formula	space group	case	method	remark	result
HfO₂ (polar orthorhombic, No. 29) doped with La and Nb on 12.5% and 12.5% of the cation sites respectively	-	cell and ions relaxed to zero stress, single Hf₂₄La₄Nb₄O₆₄ SQS cell, single-domain state, 1 along the long axis, 3 along P measured from the fluorite phase	r2SCAN+rVV10	not checked against measurements	C11 250 GPa; C22 357 GPa; C33 302 GPa; C23 116 GPa; C13 61 GPa; C12 107 GPa
Mo	Im-3m	Ga on Mo's site	PBEsol + defect scattering theory	-	residual resistivity increase per at.% of defects, dilute limit 5.58 μΩ cm per at.%
gas-phase reaction Rh(CH₂CHCH₂)₃ + HCOOH → Rh(CH₂CHCH₂)₂(HCOO) + CH₃CHCH₂	-	-	ωB97X-D3(BJ)	-	d(Rh–O) of the new bond in the first product 2.21 Å; Rh–O Mayer bond order in the first product (new bond) 0.77; Rh Hirshfeld charge (first product) 0.44 e; interatomic distance R(H-C) of the newly created bond in the second product 1.10 Å; MBO of the newly formed H–C bond in product 2 0.96
low-cristobalite SiO₂(101) with 4.9 single silanol groups per square nanometre	-	reaction In-O-H* + HfCl4 → In-O-HfCl3* + HCl (next cycle's ligand exchange; following O-H* + InMe3 → O-InMe2* + CH4 and then O-InMe2* + H2O → O-InMe(OH)* + CH4 and then O-InMe(OH)* + H2O → O-In(OH)2* + CH4; the grafted In is bonded to one O and one OH of the surface), surface supercell of 1.63 nm²	ωB97M-V//r2SCAN+rVV10	r2SCAN+rVV10 missed its lab check on barriers	barrier height referenced to the adsorbed state 1.31 eV; relative energy of the transition state (zero = separated reactants) -0.91 eV; reverse activation barrier measured from the adsorbed final state 0.03 eV; ΔE‡_overall, largest rise from any state to a subsequent one, desorption step included 1.63 eV